Calculated properties

r2SCAN meta-GGA run on hexagonal Pa3 Rh1 Sn3 Tc2 in P-6 finished: magnetic moment = 0.00 μB per atom